Simulation summary

4H-carborundum (P63mc, #186), Vac_Si–P_Si, 4H polytype, charge -3, on the Si site with 4 C at 1.88 to 1.89 Å and the Si site with 4 C at 1.89 to 1.90 Å, atom: P with 4 C at 1.69 to 1.85 Å, part of the defect
functional: r²SCAN ΔSCF
remark: such values missed their lab check, which had only other elements
P 2p XPS chemical shift vs. P on the Si site (q = +1): -2.00 eV
initial-state P 2p binding-energy shift with respect to the P_Si defect with charge +1: -1.99 eV
core-hole screening contribution to the P 2p binding-energy shift with respect to substitutional P_Si with charge +1: -0.01 eV

β-trisilicon tetranitride, P_Si–P_Si, charge 0, atom: P with 4 N at 1.54 to 1.70 Å, part of the defect
functional: PBEsol ΔSCF on r²SCAN geometries
remark: such values missed their lab check, which had only other elements
P 2p XPS chemical shift vs. P on the Si site (q = +1): -1.42 eV